DFT results

formula, symmetry, system, method, remark, result
zinc tin phosphide, "P4̄m2, no. 115", +1.6% biaxial strain in the (001) plane, r2SCAN, -, strain energy 4.040 meV atom⁻¹; direction-averaged in-plane stress σip (positive for tension) 1.815 GPa
Al₂GaN₃, "Immm, no. 71", "+1.5% biaxial strain in the (010) plane, other dimensions held", MACE-MPA-0 (machine-learned potential), -, strain energy 5.934 meV atom⁻¹; direction-averaged in-plane stress σip (positive for tension) 6.865 GPa
MgCdTeS, Pm, +3.6% shear strain between [001] and [010], PBEsol, -, strain energy 1.322 meV atom⁻¹; τ 0.415 GPa
SrAgSCl, P4/nmm, +1.2% uniaxial strain along [001], PBEsol, -, strain energy 0.430 meV atom⁻¹; uniaxial stress σ (positive in tension) 0.527 GPa
AlLiCs₂Cl₆, "Fm3̄m, no. 225", +2.25% biaxial strain in the (111) plane, r2SCAN, -, strain energy 4.323 meV atom⁻¹; direction-averaged in-plane stress σip (positive for tension) 1.133 GPa
In₅NP₄, "R3m, no. 160", -1.5% uniaxial strain along [0001], SevenNet-0 (machine-learned potential), -, strain energy 1.447 meV atom⁻¹; uniaxial stress σ (positive in tension) -1.306 GPa
CuBC4N4, P-43m, "+2.4% biaxial strain in the (111) plane, other dimensions held", r²SCAN+D3(BJ), -, strain energy 7.769 meV atom⁻¹; direction-averaged in-plane stress σip (positive for tension) 3.178 GPa
cubic tetranickel nitride, -, -2.4% biaxial strain in the (001) plane, PET-OMat-S (machine-learned potential), -, strain energy 14.61 meV atom⁻¹; direction-averaged in-plane stress σip (positive for tension) -9.987 GPa
NiCo₄Sc₅, "P4/mmm, no. 123", "+2.4% uniaxial strain along [100], other dimensions held", HISS, doubtful, strain energy 4.966 meV atom⁻¹; uniaxial stress σ (positive in tension) 3.825 GPa
Li₃PTeSe₃, "Cm, no. 8", +0.75% biaxial strain in the (100) plane, r2SCAN, -, strain energy 0.455 meV atom⁻¹; direction-averaged in-plane stress σip (positive for tension) 0.391 GPa
cubic zinc selenide, -, +0.75% uniaxial strain along [110], PBEsol, -, strain energy 0.306 meV atom⁻¹; uniaxial stress σ (positive in tension) 0.585 GPa
InScS₃, "P2₁/m, no. 11", "+1.5% uniaxial strain along [010], other dimensions held", PET-OMat-S+D3(BJ) (machine-learned potential), -, strain energy 1.441 meV atom⁻¹; uniaxial stress σ (positive in tension) 1.274 GPa